[DFT-PBEsol] CrAu₈Ag₂ (010) surface (space group No. 2), 9.8 Å film (remark: not the ground state): E_surf = 1.29 J m-2
[LDA+U] NaMn₃O₆ (100) surface (space group No. 12), 9.4 Å film (remark: doubtful: it includes the strain energy of another functional's geometry): E_surf = 1.02 J m-2
[DFT-PBEsol] V₅Ru₂Fe (100) surface (space group No. 139), 8.3 Å film: E_surf = 3.05 J m-2
[DFT-r2SCAN] NbMn4P2 (space group P42/mnm), (001) surface, 3.6 Å film: E_surf = 2.69 J m-2
[PET-OMat-S (machine-learned potential)] KBaHgSb (space group F-43m), (110) surface, 14.4 Å film: E_surf = 0.29 J m-2
[MACE-MPA-0 (machine-learned potential)] PtNi3Al6 (space group P3m1), (11-20) surface, 8.1 Å film: E_surf = 1.48 J m-2
[DFT-HSE06] YNbAsO (100) surface (space group No. 129), 9.8 Å film (remark: doubtful: it includes the strain energy of another functional's geometry): E_surf = 1.58 J m-2
[PET-MAD-S 1.6 (machine-learned potential)] V₉Mo (110) surface (space group No. 12), 8.0 Å film: E_surf = 2.98 J m-2
[DFT (LDA)] HfCuZn (space group P-6m2), (11-20) surface, 12.8 Å film (remark: doubtful: it includes the strain energy of another functional's geometry): E_surf = 2.10 J m-2
[DFT-r2SCAN] L21 HfPd₂Al (110) surface, 4.5 Å film: E_surf = 1.60 J m-2
[DFT (LDA)] PbF₃ (001) surface (space group No. 225), 4.5 Å film (remark: doubtful: it includes the strain energy of another functional's geometry): E_surf = 0.29 J m-2
[DFT-r2SCAN] ScAuAg (space group P4/nmm), (100) surface, 3.5 Å film: E_surf = 1.42 J m-2
[DFT-PBEsol] HfTi3C2N2 (space group R3m), (11-20) surface, 7.7 Å film: E_surf = 3.34 J m-2
[DFT (LDA)] HgZn₂S₃ (112̄0) surface (space group No. 156), 3.9 Å film: E_surf = 0.53 J m-2
[PET-MAD-S 1.6 (machine-learned potential)] ZnPo (space group F-43m), (110) surface, 20.0 Å film: E_surf = 0.32 J m-2
[DFT (LDA)] MgIrGe (100) surface (space group No. 129), 12.2 Å film (remark: doubtful: it includes the strain energy of another functional's geometry): E_surf = 1.51 J m-2
[DFT-HSE06] TaAsTe (space group Immm), (100) surface, 7.1 Å film (remark: doubtful: it includes the strain energy of another functional's geometry): E_surf = 1.10 J m-2
[HSE12] V₃Mo₂Rh (110) surface (space group No. 123), 4.3 Å film (remark: doubtful: it includes the strain energy of another functional's geometry): E_surf = 2.83 J m-2
[N12] ScInTe₂ (112̄0) surface (space group No. 166), 10.4 Å film (remark: doubtful: it includes the strain energy of another functional's geometry): E_surf = 0.39 J m-2
[HISS] Y₂Hf₂N₃ (010) surface (space group No. 12), 8.4 Å film (remark: doubtful: it includes the strain energy of another functional's geometry): E_surf = 1.96 J m-2
[DFT-PBEsol] SrPd₂Bi (010) surface (space group No. 33), 9.7 Å film: E_surf = 0.91 J m-2
[MACE-MPA-0 (machine-learned potential)] IrNiSn₄ (101) surface (space group No. 123), 14.5 Å film: E_surf = 0.64 J m-2
[DFT-HSE06] Cd₃ZnS₄ (112̄0) surface (space group No. 160), 10.1 Å film: E_surf = 0.37 J m-2
[DFT-HSE06] SnTe₃ (100) surface (space group No. 129), 8.8 Å film (remark: doubtful: it includes the strain energy of another functional's geometry): E_surf = 0.16 J m-2